Calculated properties

Calculations on Ga3Al2P5 (Cm) with DFT (PBEsol) yield a calculated widest gap in the density of states around E_F of 1.432 eV and a calculated E_gap (HOMO-LUMO) of 1.432 eV.
Calculations on SnGeSeTe (R3m) with rev-vdW-DF2 yield a G_Hill of 21.85 GPa, an aggregate Young's modulus Y (VRH) of 54.31 GPa, an elastic stiffness constant C11 of 81.63 GPa, an elastic stiffness constant C12 of 20.53 GPa and an elastic stiffness constant C13 of 23.23 GPa.
Calculations on Mg_{Bi} in CsBi2 (Fd-3m, cubic) (substituted fraction x = 1/16) with DFT (PBEsol) yield a substitution energy of 0.33 eV.
With rVV10, we obtain for WP (P-6m2, hexagonal) (remark: doubtful: it includes the strain energy of another functional's geometry) an E_form of -0.26 eV per atom.
With DFT-LDA, we obtain for NiAl6 (R-3m) a near-Fermi-level density of states (DOS, window half-width ≈ 0.2 eV) of 0.389 states/eV per atom.
Calculations on the (001) surface of AgCu2Sn (Cmcm) (4.4 Å film) with MACE-MPA-0 (machine-learned potential) yield an E_surf of 0.66 J/m2.
With DFT (PBEsol), we obtain for BaSrZrTiO6 (I-4, tetragonal) an average electron effective mass of 0.66 mₑ.
With DFT (PBEsol), we obtain for the (010) surface of FePdNi (Imm2) (7.0 Å film) an E_surf of 2.44 J/m2.
With PBE+rVV10L, we obtain for Si2CGe (Pmm2) a near-Fermi-level density of states (DOS, window half-width ≈ 0.4 eV) of 0.118 states/eV per atom.
With PBE+D3(BJ), we obtain for neutral V_{Nb} in NbMoSe4 (Cm, monoclinic) (36-atom supercell) a near-Fermi-level density of states (DOS, window half-width ≈ 0.4 eV) of 0.531 states/eV per atom.
With PBE+D3(BJ), we obtain for NbSnS4 (P2/m) an average interlayer spacing of 5.599 Å.
Calculations on a neutral In vacancy (site 2 of 2) in γ-InSe (R3m) (28-atom cell, In-rich) with PBE+D3 (remark: doubtful: it includes the strain energy of another functional's geometry) yield a ΔE_f of 2.26 eV.
Calculations on neutral V_{Zr} (next to 6 C) in Zr2CN (P-3m1, trigonal) (36-atom supercell, referenced to the pure elements) with SCAN (remark: doubtful: it includes the strain energy of another functional's geometry) yield a ΔE_f of 8.64 eV.
Calculations on Cd2Hg3Se2Te3 (Cm, monoclinic) with MACE-MPA-0 (machine-learned potential) yield a G_Hill of 13.51 GPa, an aggregate Young's modulus Y (VRH) of 35.99 GPa, a Voigt-Reuss-Hill Poisson ratio ν_VRH of 0.332, a longitudinal wave speed c_L in a polycrystal of 2.850 km s⁻¹, a transverse wave speed c_T in a polycrystalline solid of 1.429 km s⁻¹ and an elastic Debye temperature θ_D of 146.8 K.
With DFT (PBE), we obtain for neutral V_{Ti} in half-Heusler TiCoSb (24-atom supercell, referenced to the pure elements) a ΔE_f of 3.66 eV.
Calculations on Hg2AlIn3Se8 (C2, monoclinic) with PET-OMAD-S (machine-learned potential) yield a bulk modulus B of 30 GPa.
With DFT (PBEsol), we obtain for the (100) face of Cu3Si (I4/mmm, tetragonal) (slab thickness = 3.6 Å) a near-Fermi-level density of states (DOS, window half-width ≈ 0.2 eV) of 0.411 states/eV per atom.
With DFT (PBE), we obtain for Al2CS (P3m1, trigonal) an elastic stiffness constant C33 of 140.5 GPa, an elastic stiffness constant C44 of 39.16 GPa, a Voigt-Reuss-Hill Poisson ratio ν_VRH of 0.226, a longitudinal wave speed c_L in a polycrystal of 7.970 km s⁻¹, a transverse wave speed c_T in a polycrystalline solid of 4.740 km s⁻¹ and an elastic Debye temperature θ_D of 623.0 K.
Calculations on PbSc2SnO6 (R3, rhombohedral) with DFT (PBEsol) yield an average electron effective mass of 0.74 mₑ.
With DFT (PBEsol), we obtain for the (11-20) surface of NbVN2 (P3m1) (7.7 Å film) a near-Fermi-level density of states (DOS, window half-width ≈ 0.2 eV) of 0.600 states/eV per atom.
With HSE06@PBE, we obtain for the (010) face of Ta2O5 (Pmmn, orthorhombic) (slab thickness = 13.0 Å) an ionization potential (IP) of 6.81 eV.
With PBE+D3(BJ), we obtain for Sn2ZnO3 (P2_1/m, monoclinic) a calculated widest gap in the density of states around E_F of 0.740 eV and a calculated E_gap (HOMO-LUMO) of 0.740 eV.
With rev-vdW-DF2, we obtain for a two-dimensional crystal of WSeS (C2/m, monoclinic) (thickness of 2 layers) an electron affinity of 3.89 eV.
Calculations on Bi2Sb4Te9 (P-3m1, trigonal) with PBE+D3(BJ) yield a G_Hill of 24.48 GPa, an aggregate Young's modulus Y (VRH) of 60.78 GPa, an elastic stiffness constant C11 of 77.51 GPa, an elastic stiffness constant C12 of 20.15 GPa and an elastic stiffness constant C13 of 27.70 GPa.
Calculations on neutral V_{O} (4-fold site) in Ba2LaNbO6 (C2/m, monoclinic) (40-atom supercell) with DFT (PBEsol) (remark: doubtful: the moment doesn't fit the electron count, so bands are partly filled on this k-mesh) yield a net magnetic moment of the simulation cell (spin only) of 0.789 μB and a maximum atom-resolved spin moment of 0.048 μB.
With DFT (PBE), we obtain for the (010) surface of CrSb2 (Pnnm) (3.4 Å film) (remark: not the ground state) a work function Φ of 4.63 eV.
With DFT (PBE), we obtain for the (11-20) face of BaSrO2 (R-3m, rhombohedral) (slab thickness = 3.8 Å) an E_surf of 0.58 J/m2.
With DFT (r2SCAN), we obtain for the (110) face of ScAlN2 (P4/mmm, tetragonal) (slab thickness = 8.7 Å) an ionization potential (IP) of 3.80 eV.
With DFT (r2SCAN), we obtain for neutral V_{N} (site 2 of 8) in GeSi5N8 (Pm, monoclinic) (28-atom supercell) an average outward movement of the atoms coordinating the defect site of -0.092 Å and a greatest distance moved by any host atom of 0.427 Å.
Calculations on the (11-20) face of Pb2SSe (R-3m, rhombohedral) (slab thickness = 8.6 Å) with DFT (PBEsol) (remark: doubtful: it includes the strain energy of another functional's geometry) yield an E_surf of 0.37 J/m2.
Calculations on Pb substituting for Al (site 1 of 4) in GaAl7N8 (Cmmm) (1 in 14) with DFT (PBE) (remark: doubtful: it includes the strain energy of another functional's geometry) yield a substitution energy of 8.73 eV.
Calculations on the (11-20) face of Al2PAs (P3m1, trigonal) (slab thickness = 11.9 Å) with DFT (r2SCAN) yield an electron affinity of 3.80 eV.